formula & symmetry & case & functional & remark & result \\
\hline
non-crystalline In–Ga–Zn oxide with [In]:[Ga]:[Zn] = 1:2:1 & - & Ga atom (with a share of the trapped electrons; neighbours O at 1.88, 1.92 and 1.98 Å; nearest metal Ga at 2.47 Å; 1.63 Å from the defect) at an O vacancy (charge 0; the missing O was bonded to 1 In and 2 Ga; nearest metals Ga at 1.6 Å, Ga at 1.6 Å, In at 2.9 Å, Ga at 3.1 Å and Zn at 3.1 Å) & HSE06 ΔSCF on r2SCAN geometries & not checked against measurements; a learned potential made the glass & Ga 2p XPS binding energy shift vs. the mean over Ga atoms in the defect-free film -0.50 eV \\
GaAs (gallium arsenide) & - & H$_\text{i}$-Se$_\text{As}$ pair, charge 0, atom: Ga with 1 H at 1.62 Å and 3 As at 2.42 Å, 1.6 Å from the defect & HSE06 ΔSCF on r2SCAN geometries & such values missed their lab check, which had only other elements; one k-point can split like atoms by about 0.3 eV & Ga 2p core-level binding energy shift from the defect-free crystal -0.47 eV \\
Si$_{3}$N$_{4}$/GaN structure with polar interfaces & - & Ga atom (bonded to 1 H at 1.81 Å and 4 N at 1.97 to 2.02 Å; bonded to the added H; 4.0 Å into the GaN from the interface at the N face (000-1) of GaN) at interstitial H (charge -1; 4.7 Å into the GaN from the interface at the N face (000-1) of GaN) in a stack & HSE06 ΔSCF & atoms' shifts narrowly missed their lab check; one small model of the interface & E$_{B}$(Ga 2p) − ⟨E$_{B}$⟩(Ga 2p inside defect-free GaN) -0.65 eV \\
amorphous Ga-Zn oxide (Ga:Zn = 1:2) & - & Ga atom (neighbours O at 1.81, 1.84 and 1.94 Å; H at 1.58 Å; nearest metal Ga at 2.85 Å; 1.58 Å from the defect) at an O vacancy holding one H (charge -1; as H on metal; the missing O was bonded to 2 Ga and 1 Zn; nearest metals Zn at 1.8 Å, Ga at 1.9 Å, Ga at 2.1 Å, Zn at 2.7 Å and Ga at 3.4 Å) & LAK ΔSCF on r2SCAN geometries & not checked against measurements; a learned potential made the glass; metals trap two of the electrons, and in HSE06 such forms are almost never as stable as charge +1; without the cell's charged background, about 0.2 eV higher per unit of positive charge & Ga 2p XPS binding energy shift vs. the mean over Ga atoms in the defect-free film -0.16 eV \\
GaP (gallium phosphide) & - & H$_\text{i}$-V$_\text{P}$ pair, charge +2, atom: Ga with 3 P at 2.29 to 2.30 Å, 2.8 Å from the defect & PBEsol ΔSCF on r2SCAN geometries & such values missed their lab check, which had only other elements; one k-point can split like atoms by about 0.3 eV & Ga 2p core-level binding energy shift from the defect-free crystal 1.06 eV \\
amorphous Al$_{2}$O$_{3}$ on an amorphous InGa$_{3}$Zn$_{2}$O$_{8}$ substrate & - & Ga atom (bonded to 4 O at 1.81 to 1.89 Å; 2.4 Å from the defect's centre; 0.4 Å into the amorphous InGa3Zn2O8 from the interface) at an O vacancy (charge +2; 0.2 Å into the amorphous InGa3Zn2O8 from the interface) in a stack & r2SCAN ΔSCF on HSE06 geometries & atoms' shifts narrowly missed their lab check; one small model of the interface; includes a wider rearrangement of the stack & change in the same atom's Ga 2p binding energy on introducing the defect 0.46 eV \\
GaN (gallium nitride) & - & Zn$_\text{Ga}$-As$_\text{N}$ pair, charge -1, atom: Ga with 3 N at 1.94 to 1.95 Å and 1 As at 2.24 Å, 2.2 Å from the defect & PBEsol ΔSCF on r2SCAN geometries & such values missed their lab check, which had only other elements & Ga 2p core-level binding energy shift from the defect-free crystal -0.56 eV \\
non-crystalline In–Ga–Zn oxide with [In]:[Ga]:[Zn] = 3:2:1 & - & Ga atom (with a share of the trapped electrons; neighbours O at 1.85, 1.88 and 1.98 Å; nearest metal In at 2.88 Å; 1.82 Å from the defect) at an O vacancy (charge 0; the missing O was bonded to 1 In and 2 Ga; nearest metals In at 1.7 Å, Ga at 1.8 Å, Ga at 2.6 Å, Ga at 3.1 Å and In at 3.8 Å) & LAK ΔSCF on r2SCAN geometries & not checked against measurements; a learned potential made the glass & Ga 2p XPS binding energy shift vs. the mean over Ga atoms in the defect-free film -0.49 eV \\
amorphous Ga2O3 & - & Ga atom (neighbours O at 1.77, 1.84, 1.89 and 1.93 Å; nearest metal Ga at 3.11 Å; 2.41 Å from the defect) at interstitial H (charge +1; as a hydroxyl; nearest metals Ga at 2.4 Å, Ga at 2.5 Å, Ga at 2.7 Å, Ga at 3.0 Å and Ga at 3.5 Å) & r2SCAN ΔSCF & not checked against measurements; a learned potential made the glass; includes a lasting rearrangement of the glass; without the cell's charged background, about 0.2 eV higher per unit of positive charge & Ga 2p XPS binding energy shift vs. the mean over Ga atoms in the defect-free film -0.30 eV \\
amorphous HfO$_{2}$ on an amorphous InGaZnO$_{4}$ substrate & - & Ga atom (bonded to 5 O at 1.85 to 2.09 Å; 2.2 Å from the defect's centre; 3.2 Å into the amorphous InGaZnO4 from the interface) at interstitial H (charge +1; 1.0 Å into the amorphous InGaZnO4 from the interface) in a stack & PBEsol ΔSCF on HSE06 geometries & atoms' shifts narrowly missed their lab check; one small model of the interface & change in the same atom's Ga 2p binding energy on introducing the defect 0.62 eV; Ga 2p initial-state shift referenced to the same atom without the defect 0.61 eV; final-state relaxation contribution to the Ga 2p BE shift vs. the same atom with no defect 0.01 eV \\
gallium zinc oxide (amorphous, 5 Ga per 1 Zn) & - & Ga atom (neighbours O at 1.85, 1.86, 1.89, 1.94 and 2.25 Å; nearest metal Ga at 2.91 Å), defect-free, quenched sample 5 & LAK ΔSCF on r2SCAN geometries & not checked against measurements; a learned potential made the glass & Ga 2p XPS binding energy shift vs. the mean over Ga atoms in the defect-free film 0.12 eV \\
non-crystalline In–Ga–Zn oxide with [In]:[Ga]:[Zn] = 2:1:3 & - & Ga atom (neighbours O at 1.82, 1.83, 1.84 and 1.87 Å; nearest metal Zn at 2.96 Å), defect-free, quenched sample 5 & HSE06 ΔSCF on r2SCAN geometries & not checked against measurements; a learned potential made the glass & Ga 2p XPS binding energy shift vs. the mean over Ga atoms in the defect-free film -0.03 eV \\
SiO$_{2}$/GaN structure with polar interfaces & - & Ga atom (bonded to 3 N at 1.87 to 1.89 Å; 3.1 Å from the defect's centre; 1.1 Å into the GaN from the interface at the Ga face (0001) of GaN) at an O vacancy with added F (charge +1; 1.0 Å into the amorphous SiO2 from the interface at the Ga face (0001) of GaN) in a stack & PBEsol ΔSCF on HSE06 geometries & atoms' shifts narrowly missed their lab check; one small model of the interface & E$_{B}$(Ga 2p) − ⟨E$_{B}$⟩(Ga 2p inside defect-free GaN) 1.34 eV; Ga 2p ΔBE (initial-state part, ref. mean BE inside GaN without the defect) 1.31 eV; screening contribution to the Ga 2p core-level shift, referenced to the average inside the GaN without the defect 0.03 eV \\
non-crystalline In–Ga–Zn oxide with [In]:[Ga]:[Zn] = 2:1:1 & - & Ga atom (with a share of the trapped electrons; neighbours O at 1.90, 1.91 and 1.96 Å; nearest metal In at 2.80 Å; 1.46 Å from the defect) at an O vacancy holding one H (charge -1; as H on metal; the missing O was bonded to 1 In, 1 Ga and 1 Zn; nearest metals Ga at 1.5 Å, In at 1.8 Å, Zn at 2.1 Å, In at 3.6 Å and In at 3.6 Å) & r2SCAN ΔSCF & not checked against measurements; a learned potential made the glass; it may ionize in a larger cell; metals trap two of the electrons, and in HSE06 such forms are almost never as stable as charge +1; without the cell's charged background, about 0.2 eV higher per unit of positive charge & Ga 2p XPS binding energy shift vs. the mean over Ga atoms in the defect-free film -0.70 eV \\
gallium zinc oxide (amorphous, 2 Ga per 1 Zn) & - & Ga atom (neighbours O at 1.80, 1.81, 1.86 and 1.89 Å; nearest metal Ga at 2.96 Å), defect-free, quenched sample 4 & r2SCAN ΔSCF & not checked against measurements; a learned potential made the glass & Ga 2p XPS binding energy shift vs. the mean over Ga atoms in the defect-free film -0.03 eV \\
indium gallium oxide (amorphous, 2 In per 1 Ga) & - & Ga atom (with a share of the trapped electrons; neighbours O at 1.90, 1.96, 2.02 and 2.07 Å; nearest metal In at 2.71 Å; 4.5 Å from the defect) at interstitial H (charge -1; as a hydroxyl; nearest metals Ga at 2.3 Å, Ga at 2.4 Å, In at 2.6 Å, In at 2.8 Å and Ga at 3.0 Å) & HSE06 ΔSCF on r2SCAN geometries & not checked against measurements; a learned potential made the glass; it may ionize in a larger cell; metals trap two of the electrons, and in HSE06 such forms are almost never as stable as charge +1; includes a lasting rearrangement of the glass; without the cell's charged background, about 0.2 eV higher per unit of positive charge & Ga 2p XPS binding energy shift vs. the mean over Ga atoms in the defect-free film -0.45 eV \\
indium gallium oxide (amorphous, 1 In per 5 Ga) & - & Ga atom (with a share of the trapped electrons; neighbours O at 1.88, 1.97 and 2.03 Å; nearest metal Ga at 2.52 Å; 1.51 Å from the defect) at an O vacancy with one H 2.2 Å away (charge -1; as H on metal; the missing O was bonded to 3 Ga; the metals nearest to the vacant site are Ga at 1.5 Å, Ga at 1.6 Å, Ga at 2.2 Å, In at 3.2 Å and Ga at 3.4 Å) & LAK ΔSCF on r2SCAN geometries & not checked against measurements; a learned potential made the glass; metals trap two of the electrons, and in HSE06 such forms are almost never as stable as charge +1; without the cell's charged background, about 0.2 eV higher per unit of positive charge & Ga 2p XPS binding energy shift vs. the mean over Ga atoms in the defect-free film -0.37 eV \\
monoclinic ZrO2 & P21/c & Ga on Zr's site next to Ti on Zr's site, charge -1, atom: Ga with 6 O at 1.93 to 2.47 Å, part of the defect & HSE06 ΔSCF on r2SCAN geometries & such values missed their lab check, which had only other elements & Ga 2p binding energy minus that of gallium substituting for zirconium in charge state -1 0.02 eV \\
pseudomorphic Al$_{0.25}$Ga$_{0.75}$N layer on a GaN(0001) substrate & - & Ga atom (bonded to 3 N at 1.88 Å and 1 H at 1.95 Å; bonded to the added H; 4.3 Å into the GaN from the interface at the Ga face (0001) of GaN) at interstitial H (charge +1; 2.4 Å into the GaN from the interface at the Ga face (0001) of GaN) in a stack & PBEsol ΔSCF on HSE06 geometries & atoms' shifts narrowly missed their lab check; one small model of the interface; the alloy is an ordered stand-in & E$_{B}$(Ga 2p) − ⟨E$_{B}$⟩(Ga 2p inside defect-free GaN) 1.07 eV; Ga 2p ΔBE (initial-state part, ref. mean BE inside GaN without the defect) 1.21 eV; screening contribution to the Ga 2p core-level shift, referenced to the average inside the GaN without the defect -0.14 eV \\